Calculated properties

r2SCAN+rVV10 run on ZrO2 + 6.25 at.% Sc + 6.25 at.% V (cation basis), orthorhombic Pbca, antipolar, fully relaxed, single Zr28Sc2V2O64 SQS finished: effective coordination number around Sc = 6.8, average length of bonds to Sc = 2.163 Å, effective coordination number around Zr = 6.8, average length of bonds to Zr = 2.143 Å, effective coordination number around V = 5.8, average length of bonds to V = 1.939 Å